First-principles data

Crystal & Case & Theory & Remark & Result \\
\hline
slab of Ge(111) whose top-layer atoms are each capped with one H & etch step (*Ge)3GeH + H2(g) → (*Ge)2GeH2 + *GeH (H2 breaking the Ge-Ge back bond), 1.25 nm² cell & RPBE//r²SCAN+rVV10 & not checked against measurements & adsorption energy ΔE$_{ads}$ of the unreacted species (more negative = more strongly bound) 0.02 eV; reaction energy ΔE$_r$ (product relative to isolated reactants) 1.34 eV \\
Si$_{0.75}$Ge$_{0.25}$(001)-(2×1) with H background coverage around the reaction site, fully strained to Si (−1.0%) & reaction Si2H6(g) → SiH3* + SiH3* (dissociative adsorption) at the two atoms of one dimer (bare Ge and bare Ge), 2.36 nm² cell & r²SCAN+rVV10 & not checked against measurements; one random arrangement of the alloy & E$_{ads}$ of the unreacted molecule (negative = bound) -0.43 eV; ΔE$_{rxn}$ from the separated reactants to the product -2.22 eV \\
SiO$_2$(101) surface (α-cristobalite) bearing 4.9 OH/nm² as single silanols & reaction O-Hf(C5H5)(NMe2)2* + O3 → O-Hf(NMe2)2(C5H5O3)* (oxidant's insertion; following O-H* + HfCp(NMe2)3 → O-Hf(C5H5)(NMe2)2* + HNMe2; the grafted Hf is bonded to one O of the surface), 1.63 nm² cell & r²SCAN+rVV10 & not checked against measurements; an electron probably moves on adsorption; its electronic state is in doubt; the surface has already gained unpaired spins & E$_{ads}$ of the unreacted molecule (negative = bound) -0.68 eV \\
bare Si(100), with buckled dimers (p(2×2)) & etch step CF4(g) → CF3 (on 1 Si) + F (on 1 Si) (CF4 breaking its C-F bond), 1.18 nm² cell & HSE06-D3(BJ)//r²SCAN+rVV10 & not checked against measurements & adsorption energy E$_{ads}$ prior to reaction, with negative values for exothermic adsorption -0.16 eV; ΔE from the separated reactants to the product -2.78 eV \\
AlN(10$\bar{1}$0) with adsorbed NH$_2$ (one per top Al) and H (one per top N) & reaction N-AlMe(OiPr)* + H → N-Al(OiPr)* + CH4 (ligand's removal by a hydrogen atom; following N-H* + AlMe2(OiPr) → N-AlMe(OiPr)* + CH4; the grafted Al is bonded to one N and one NH2 of the surface), 0.93 nm² cell & HSE06-D3(BJ)//r²SCAN+rVV10 & not checked against measurements & E$_{ads}$ of the unreacted molecule (negative = bound) -0.12 eV; reaction energy ΔE, separated reactants → separated products -1.12 eV; reaction energy excluding product desorption (separated reactants to adsorbed products) -1.32 eV; product desorption energy 0.20 eV \\
Si(001)-(2×1) with all other surface sites capped by H & reaction Ge2H6(g) → GeH3* + GeH3* (dissociative adsorption) at the two atoms of one dimer (bare Ge and bare Ge), 2.36 nm² cell & r²SCAN+rVV10 & not checked against measurements & E$_{ads}$ of the unreacted molecule (negative = bound) -0.50 eV; ΔE$_{rxn}$ from the separated reactants to the product -2.24 eV \\
β-Si3N4(0001) with 6.0 NH2 and 6.0 NH per nm² & reaction N-H* + Si2H6 → N-SiH3* + SiH4 (first ligand exchange), 1.50 nm² cell & ωB97M-V//r²SCAN+rVV10 & not checked against measurements & E$_{ads}$ of the unreacted molecule (negative = bound) -0.42 eV; reaction energy ΔE, separated reactants → separated products -0.81 eV; reaction energy excluding product desorption (separated reactants to adsorbed products) -1.07 eV; product desorption energy 0.26 eV \\
(01$\bar{1}$2) surface of α-AlF$_3$ at its hexacoordinate site & ligand transfer F* + Zn(CH3)2 → CH3* + ZnF(CH3), which hands CH3 to a top Al atom (originally bonded to 6 F), 1.92 nm² cell & r²SCAN+rVV10 & not checked against measurements & adsorption energy E$_{ads}$ prior to reaction, with negative values for exothermic adsorption -1.17 eV; overall reaction energy, separated reactants to separated products 0.99 eV; E(adsorbed products) − E(separated reactants) 0.34 eV; E$_{des}$ of the gaseous product 0.65 eV \\
InF3(01-12) & ligand transfer F* + HCl → Cl* + HF, which hands Cl to a top In atom (originally bonded to 6 F), 1.17 nm² cell & HSE06-D3(BJ)//r²SCAN+rVV10 & not checked against measurements & adsorption energy E$_{ads}$ prior to reaction, with negative values for exothermic adsorption -0.29 eV; overall reaction energy, separated reactants to separated products -0.44 eV; E(adsorbed products) − E(separated reactants) -1.05 eV; E$_{des}$ of the gaseous product 0.61 eV \\
HfO$_2$(001) (monoclinic phase, bare surface) & etch step *HfBr + HBr(g) → *HfBr-Br + H (on 1 O) (HBr splitting its H-Br bond; once the site has reacted with 1 HBr), 1.06 nm² cell & r²SCAN+rVV10 & not checked against measurements; the surface is metastable, as it has a lower form & adsorption energy E$_{ads}$ prior to reaction, with negative values for exothermic adsorption -0.54 eV; ΔE from the separated reactants to the product -1.23 eV \\
hydroxylated bixbyite In$_2$O$_3$(111) (3.4 bridging OH nm⁻²) & reaction O-H* + InCp → O-In* + CpH (first ligand exchange), 1.78 nm² cell & HSE06-D3(BJ)//r²SCAN+rVV10 & not checked against measurements; its electronic state is in doubt & E$_{ads}$ of the unreacted molecule (negative = bound) -1.19 eV \\
H-covered In0.25Ga0.75N(0001) & reaction Mg(C5H5)2(g) + H* → MgC5H5* + C5H6(g) (exchange with a surface group; the molecule's C atom bonds to the surface group's H atom, and the rest of the molecule stays on the surface) at a surface Ga atom, H on three top atoms in four, 1.11 nm² cell & r²SCAN+rVV10 & not checked against measurements; one random arrangement of the alloy & E$_{ads}$ of the unreacted molecule (negative = bound) -1.02 eV; reaction energy ΔE, separated reactants → separated products 0.67 eV; reaction energy excluding product desorption (separated reactants to adsorbed products) -0.19 eV; product desorption energy 0.86 eV \\
fluorinated α-Al2O3(1-102), with 8.2 terminal F and 8.2 bridging F per nm² & etch step *AlF3 + HF(g) → *AlF3-F + H (on 1 O) (HF splitting its H-F bond), 1.22 nm² cell & HSE06-D3(BJ)//r²SCAN+rVV10 & not checked against measurements; the surface is metastable, as it has a lower form & adsorption energy ΔE$_{ads}$ of the unreacted species (more negative = more strongly bound) -1.37 eV \\
otherwise H-covered 4H-SiC(0001) with bilayer steps & reaction H2O(g) → OH* + H* (dissociative adsorption; OH goes to the Si atom and H to the C atom) at an atom of a step's edge and a top atom bonded to it (bare C and bare Si), 2.62 nm² cell & RPBE//r²SCAN+rVV10 & not checked against measurements & E$_{ads}$ of the unreacted molecule (negative = bound) -0.68 eV; ΔE$_{rxn}$ from the separated reactants to the product -3.31 eV \\
pristine MgO(100) surface & reaction MoO2Cl2 → MoO2Cl* + Cl* (dissociative adsorption), 1.41 nm² cell & RPBE//r²SCAN+rVV10 & not checked against measurements & E$_{ads}$ of the unreacted molecule (negative = bound) -0.45 eV \\